Simulation summary

Q: What does r²SCAN+D3(BJ)-ATM give for monoclinic benzene (C$_{6}$H$_{6}$) (P2$_{1}$/c) (biaxially strained by +3% in the (001) plane)?
A: The E(ε) − E(0) is 0.594 meV per atom and the average in-plane normal stress (+ tensile, − compressive) is 0.305 GPa.

Task: estimate the PET-MAD-S 1.6 (machine-learned potential) result for cubic BaTiO$_{3}$ (Pm-3m) (sheared by +1.5% between the [001] and [110] axes).
Answer: E(ε) − E(0) 1.159 meV per atom and σ$_{shear}$ 1.914 GPa